DFT results

compound & space group & system & method & distance between H and its nearest Si neighbour [Å] & H–Si distance to the 2nd nearest Si atom [Å] & H–Si distance (3rd nearest Si atom) [Å] \\
\hline
β-silicon nitride & P6$_3$/m & hydrogen-for-nitrogen substitution, N site at Wyckoff position 2c (3-fold axis), q = +2 & DFT (r2SCAN) & 1.75 & 1.77 & 2.70 \\